Simulation summary

formula & space group & theory & remark & formation energy per atom [eV/atom] \\
\hline
AuGaO2 & R3m & SevenNet-0 (machine-learned potential) & doubtful: it includes the strain energy of another functional's geometry & -0.74 \\